r²SCAN gives Y₂MgPt₄Si₃ (P-4m2, No. 115) an average QTAIM atomic volume of Y of 15.1 Å^3, an average QTAIM atomic volume of Mg of 5.3 Å^3, an average QTAIM atomic volume of Pt of 25.6 Å^3 and an average QTAIM atomic volume of Si of 13.1 Å^3. r²SCAN gives Pd₆GeSb (P4/mmm, No. 123) an interband imaginary permittivity ε″ at 3 eV of 13 and an interband imaginary permittivity ε″ at 5 eV of 7.8.